DFT results

Q: What does LAK on r²SCAN geometries give for an O atom (neighbours Ga at 1.85 Å (which has 4 O), Ga at 1.95 Å (5 O), In at 2.13 Å (3 O); 2.87 Å from the defect) at an O vacancy (charge +1; the missing O was bonded to 1 In and 2 Ga; nearest metals In at 2.1 Å, Ga at 2.2 Å, Ga at 2.4 Å, Ga at 2.8 Å and Ga at 2.8 Å) in amorphous oxide of In and Ga in the atomic ratio 1:5 (remark: not checked against measurements; a learned potential made the glass; this form is never the stable one in HSE06)?
A: The ¹⁷O isotropic hyperfine coupling constant is -115 MHz, the principal ¹⁷O HFCC (smallest in magnitude) is -102 MHz, the ¹⁷O hyperfine principal value (intermediate in magnitude) is -103 MHz and the largest-magnitude principal value of the ¹⁷O hyperfine tensor is -141 MHz.